Simulation summary

We ran HISS on the (110) facet of monoclinic W5Ag2 [C2/m, monoclinic] (8.7 Å thick film) and found that its work function is 4.7 eV.

When Ti substituting for Mn in a sheet of MnAsSe4 (25% Ti) is calculated with HSE (remark: doubtful: this k-mesh is coarse for a metal), the work function is 5.5 eV.

When a (0001) film of MnIr2Al4 (about 13 Å thick (on the ordered crystal's own axes), with Sn for the outermost Al) is calculated with r²SCAN, the work function is 4.6 eV.

When the (11-20) facet of rhombohedral Cu7Al [R-3m, rhombohedral] (6.4 Å thick film) is calculated with SOGGA, the work function is 4.4 eV.

When the (10-10) facet of hexagonal Sc3Ru3BP2 [P-62m, hexagonal] (22.6 Å thick film) is calculated with r²SCAN, the work function is 3.6 eV.

We ran SG4 on the (10-10) facet of hexagonal La3Rh2AgIn3 [P-62m, hexagonal] (19.6 Å thick film) and found that its work function is 2.6 eV.

When a slab cut parallel to the (001) plane of AuAgIn (thickness ≈ 9 Å, Sn substituted for the outermost Au) is calculated with GGA-PBEsol (remark: doubtful), the work function is 4.0 eV.

When the (110) facet of half-Heusler MgPdSb (11.1 Å thick film) is calculated with vdW-DF2, the work function is 4.3 eV.